First-principles data

β-indium sesquiselenide in R-3m, -1.5% equibiaxial strain in (0001) / PBE+D3(BJ) (remark: doubtful) / electronic DOS in a window of about ±0.2 eV centered on the Fermi energy: 0.097 states/eV per atom
Ag5 Bi2 Cu1 in Pmm2 / DFT (PBE) / electronic DOS in a window of about ±0.2 eV centered on the Fermi energy: 0.359 states/eV per atom
hcp gold in P6_3/mmc / DFT (PBE) / electronic DOS in a window of about ±0.2 eV centered on the Fermi energy: 0.304 states/eV per atom / average band velocity magnitude at EF: 12.97 10⁵ m/s
Au2 Cu1 in P-3m1, +1.5% equibiaxial strain in (0001) / AM05 / electronic DOS in a window of about ±0.2 eV centered on the Fermi energy: 0.284 states/eV per atom / average band velocity magnitude at EF: 11.26 10⁵ m/s / elastic strain energy: 4.672 meV per atom / avg. in-plane stress (+ = tension): 3.033 GPa